r2SCAN predicts that Zr3O4F4 [P-6] has a cell volume per atom of 13.9 Å³ per atom.
HSE06 gives perovskite TlCrO₃ a calculated Eg^dir of 1.60 eV.
r2SCAN with independent particles and r2SCAN's gap gives chalcopyrite GaAs₀.₅P₀.₅ a high-frequency dielectric constant ε∞ in the independent-particle approximation of 10.46 and a polarization anisotropy of the absorption onset of 0.02 eV.
a calculation of effective masses (r2SCAN on HSE06+D3's structure, without spin-orbit coupling) predicts that half-Heusler ScPtSb [F-43m, no. 216] has a ⟨mh*⟩ of 0.37 m_0, an electron effective mass for density of states calculations of 2.77 m_0, a smallest principal electron effective mass from r2SCAN of 1.07 m_0, a heaviest principal electron mass of 1.07 m_0, an energy of the next band above the CBM at the same k-point, relative to the CBM of 0.78 eV and a hole density-of-states effective mass of 1.35 m_0.
r2SCAN predicts that TaPdAu [Pmmm, no. 47] has a cell volume per atom of 16.3 Å³ per atom.
r2SCAN+rVV10 predicts that Rb₂P₂S₆ [Immm, no. 71] has a calculated energy band gap of 1.98 eV.
r2SCAN gives CsTaF₆ [Ia-3, no. 206] (remark: without LO-TO splitting) a maximum zone-center phonon frequency (no LO-TO splitting) of 688 cm-1.
PBEsol predicts that Pt₄AgCdP [P4/mmm, no. 123] has a heat of formation of -0.35 eV per atom.